r²SCAN+U predicts that the (112̄2) face of Ba₂CrNbO₆ (P6₃/mmc) has a surface energy of 1.3 J/m².
DFT (r2SCAN) predicts that the (103) surface of Ge2SiS6 (Ibam) (remark: perhaps lowered by a distortion) has a surface energy of 0.3 J/m².
r²SCAN+rVV10 gives the (130) surface of KLuZnTe3 (Cmcm) a surface energy of 0.4 J/m².
r²SCAN+rVV10 gives the (0001) face of Na₃NdBr₆ (R3) a surface energy of 0.2 J/m².
DFT (r2SCAN) gives the (111) face of Ag₂MgSiTeS₃ (Cm) a surface energy of 0.4 J/m².
DFT (r2SCAN) predicts that the (101) face of La₂Cu₂Al (C2/c) has a surface energy of 0.9 J/m².
r²SCAN+rVV10 gives the (112̄0) face of Bi₃In₃Se₈ (R3̄m) a surface energy of 0.3 J/m².
r²SCAN+rVV10 predicts that the (213̄0) face of hexagonal PdTe has a surface energy of 0.7 J/m².
DFT (r2SCAN) gives the (10-1) surface of Pr2Ni (C2/m) a surface energy of 0.7 J/m².
DFT (r2SCAN) gives the (101) face of Ti₄NbGe₃ (I4/mcm) a surface energy of 1.9 J/m².
DFT (r2SCAN) gives the (103) surface of BaMg2Sn2 (P4/nmm) a surface energy of 0.7 J/m².
DFT (r2SCAN) predicts that the (111) face of Ni₂₁Ge₂B₆ (Fm3̄m) has a surface energy of 2.1 J/m².
r²SCAN+U predicts that the (110) face of PdCrSbO₆ (P4₂nm) has a surface energy of 1.1 J/m².
DFT (r2SCAN) gives the (211) face of chalcopyrite CuAlS₂ (I4̄2d) a surface energy of 0.8 J/m².
r²SCAN+rVV10 predicts that the (100) face of defect chalcopyrite CdIn₂Se₄ (I4̄) has a surface energy of 0.6 J/m².
r²SCAN+rVV10 predicts that the (11-2) surface of Pd3AgBi (Cm) has a surface energy of 1.2 J/m².
DFT (r2SCAN) predicts that the (011) face of ZnInGeAs₃ (C222) has a surface energy of 0.6 J/m².
DFT (r2SCAN) predicts that the (211) face of LiGeBO₄ (I4̄) (remark: may be polar) has a surface energy of 1.5 J/m².
DFT (r2SCAN) predicts that the (21-30) surface of MoFe2 Laves phase (P63/mmc) has a surface energy of 2.8 J/m².
DFT (r2SCAN) gives the (100) face of Sc₂Ge₂O₇ (Fd3̄m) a surface energy of 2.2 J/m².
DFT (r2SCAN) gives the (010) face of Sm₃Ga₂Sn₃ (Cmcm) a surface energy of 0.9 J/m².
r²SCAN+rVV10 predicts that the (201) face of Sc₃Se₂S₂ (C2/m) has a surface energy of 0.7 J/m².
DFT (r2SCAN) predicts that the (203) face of Sr₂Zn₇ (Cmcm) (remark: perhaps lowered by a distortion) has a surface energy of 0.7 J/m².
DFT (r2SCAN) predicts that the (312) face of Mg₄AgZn (I422) has a surface energy of 0.9 J/m².
DFT (r2SCAN) predicts that the (107) face of Fe₂Co₃ (I4/mmm) has a surface energy of 2.8 J/m².
r²SCAN+rVV10 gives the (101̄) face of Sb₃Te₂S₂ (C2/m) a surface energy of 0.1 J/m².
r²SCAN+U predicts that the (101) surface of BeRh2O4 (Pnma) has a surface energy of 2.0 J/m².
r²SCAN+rVV10 predicts that the (100) face of CuHg₂Te₃ (Imm2) has a surface energy of 0.4 J/m².
DFT (r2SCAN) predicts that the (101) surface of AuSi (Pnma) has a surface energy of 0.7 J/m².
DFT-PBEsol gives the (011̄5) face of Na₂Sr₂Ag₁₅ (R3̄m) a surface energy of 0.9 J/m².
DFT (r2SCAN) predicts that the (131̄) face of Ni₂GaS₃ (Cc) has a surface energy of 0.6 J/m².
DFT (r2SCAN) gives the (130) face of Sc₃Ge₇ (Cmmm) a surface energy of 0.8 J/m².